{"formula": "adsorbate-free Mo (110) facet", "case": "surface Mo atom (bonded to 10 Mo, and to N of the adsorbate; 0.1 Å above the adsorbate-free surface's top heavy atom) beside intact adsorbed tBuNH2, adsorption density 0.89 nm⁻²", "xc": "RPBE ΔSCF on r²SCAN+rVV10 geometries", "remark": "its lab check passed, but had no case like this", "core-level Mo 3d5/2 binding energy (from the Fermi level, calibrated to one measured line) [eV]": 227.80, "core-level Mo 3d5/2 binding-energy shift (relative to the substrate's own line) [eV]": -0.09}